Computed values

- polar o-phase (Pca21) ZrO2 (100) film with 6 layers of metal ions and vacuum on both sides, polar c axis, coverage of 4 H2O per 26 Å² on each face: r2SCAN on r2SCAN+rVV10 geometries (remark: the same calculation in r2SCAN+rVV10 missed its lab check; the bare film is only metastable) energy of adsorption on the initially bare film, per H2O (negative when energetically favoured) -0.986 eV
- polar o-phase (Pca21) Hf0.5Zr0.5O2 (101) film with 8 layers of metal ions and vacuum on both sides, polar along c, Hf and Zr ordered in alternate layers, positive face with 2 adsorbed H2O minus 1 H⁺, negative face with 2 adsorbed H2O plus 1 H⁺, all per 37 Å²: one-shot HSE06 on r2SCAN+rVV10 orbitals and geometries (remark: not checked against measurements; the bare film is only metastable) E_ads(H2O) per cell vs. the bare slab (negative = favourable) -7.217 eV
- polar o-phase (Pca21) HfO2 (101) film with 8 layers of metal ions and vacuum on both sides, 1×2 slab, polar c axis, 1 added F⁻ at the positive face and as many F on O sites at the negative face per 73 Å² cell: r2SCAN on r2SCAN+rVV10 geometries (remark: not checked against measurements; includes the effect of the field from its faces' net charge; the bare film is only metastable) reaction energy per pair of surface charges added to the bare film, consuming HF and releasing H2O (negative = favorable) -4.993 eV